1. Ag2P3 in #12, excess electron self-trapped as a small polaron: DFT-r2SCAN (remark: no self-trapped carrier was found) self-trapping energy 0.00 eV
2. Ga3Fe in #136, silicon substitutional on gallium, lattice site 8j, frac. coords. 0.34 0.34 0.26, grown under conditions where the defect forms most readily: r²SCAN with HSE06 band edges E_form at the VBM (q = +1) -0.33 eV, E_form at the VBM (q = 0) 0.54 eV
3. bromellite (BeO), oxygen divacancy: DFT-r2SCAN double donor level (2+/+) above Ev 3.11 eV, donor level (+/0) above Ev 3.42 eV, acceptor level (0/-) above Ev 6.95 eV, double acceptor level (-/2-) above Ev 7.23 eV
4. Ba3CaRu2O9 in P-3m1, (01-12) surface, ending in half a plane of O over BaRu, from the bulk band edges: DFT-HSE06 ionization energy 5.52 eV
5. Zn2TeSe in #115: r²SCAN+rVV10 nearest-neighbour bond length d(Zn–Se) 2.48 angstrom, nearest-neighbour bond length d(Zn–Te) 2.60 angstrom
6. Sr4SbAsO in #107, nitrogen substitutional on oxygen: r²SCAN+rVV10 with HSE06 band edges (remark: further charges may be stable) full width at half maximum of the emission band at 300 K for electron capture at charge 0 0.30 eV
7. Ba4ZrO6 in R-3c, (10-11) surface, ending in O over 2 Ba, from the bulk band edges: DFT-HSE06 electron affinity (EA) -0.65 eV
8. AlInCu2Se4 in #121, magnesium substitutional on aluminum, at the chemical potential limit most favorable to the defect: r²SCAN with HSE06 band edges E_form at the VBM (q = 0) 0.82 eV, E_form at the VBM (q = -1) 0.90 eV
9. MgSn(BO3)2 in R-3, O vacancy, in the growth that favours it most: r²SCAN with HSE06 band edges (remark: further charges may be stable) E_form at the VBM (q = +2) -2.91 eV, E_form at the VBM (q = +1) 0.12 eV, E_form at the VBM (q = 0) 2.75 eV
10. Ag2BeSiSe4 in I-4, Ni on Be's site: r²SCAN with HSE06 band edges donor level (+/0) above Ev 0.40 eV, donor level (+/0) below Ec 2.04 eV, acceptor level (0/-) above Ev 1.68 eV, acceptor level (0/-) below Ec 0.76 eV
11. BiSiSe3 in #148: r²SCAN+rVV10 nearest-neighbour bond length d(Si–Se) 2.29 angstrom, nearest-neighbour bond length d(Bi–Se) 2.97 angstrom
12. WMo3 in Fm-3m, neutral W vacancy, W-rich: DFT-r2SCAN defect formation energy without geometry optimisation 3.28 eV, change in net magnetisation 0.0 μB
13. Ag2PdBr8 in C2/m: DFT-HSE06 calculated monolayer bandgap Eg 1.45 eV
14. Cu2HgSiTeS3 in Cm, N on Te's site, in the growth that favours it most: r²SCAN with HSE06 band edges energy of defect formation with the Fermi level at the gap centre 2.89 eV
15. Bi4SeS5(201) in #12, outermost layer half a layer of Se, subsurface S, from the bulk band edges: DFT-HSE06 electron affinity (EA) 4.98 eV
16. Ba2GdMoO6 in C2/m, (001) surface, ending in O over 2 Ba, from the bulk band edges: r²SCAN+U ionization energy 2.50 eV
17. Ba2InSbO6 in Fm-3m, (100) surface, ending in InSbO4 over O, from the bulk band edges: DFT-r2SCAN ionization energy 6.04 eV
18. CrTiC in #189: DFT-r2SCAN formation energy per atom -0.35 eV/atom
19. Hg5Te4Se in R3m, (0001) surface, ending in Hg over Se and, on the other side, ending in Te over Hg, Te, Hg, Te, Hg and Te: r²SCAN+rVV10 averaged surface energy E_surf 0.48 J/m2, mean tensile surface stress averaged over in-plane directions -0.2 N/m
20. 2H-WSe2 in P63/mmc, interstitial P: r²SCAN+rVV10 with HSE06 band edges donor level (+/0) above Ev 0.03 eV, donor level (+/0) below Ec 1.47 eV, acceptor level (0/-) above Ev 0.23 eV, acceptor level (0/-) below Ec 1.27 eV
21. Cs2CdSn3Se8 in P212121, Cd vacancy: DFT-HSE06 (remark: further charges may be stable) transition level (2+/0) above Ev 0.51 eV, transition level (2+/0) below Ec 1.51 eV, transition level (0/2-) above Ev 1.73 eV, transition level (0/2-) below Ec 0.29 eV
22. Ga4Mn in #229, neutral gallium vacancy, gallium chemical potential at its upper limit: DFT-r2SCAN defect formation energy without geometry optimisation 2.11 eV, change in net magnetisation 0.0 μB
23. Sn2TeS3 in #12, sulfur antisite on the tin site, Wyckoff position 4i (0.25, 0, 0.5): r²SCAN+rVV10 with HSE06 band edges (remark: further charges may be stable) transition level (2+/0) above Ev 0.20 eV, transition level (2+/0) below Ec 0.85 eV
24. Na2Ge3P3 in #12, hydrogen in an interstitial position, at the chemical potential limit most favorable to the defect: r²SCAN with HSE06 band edges E_form at the VBM (q = +1) 0.32 eV, E_form at the VBM (q = -1) 3.03 eV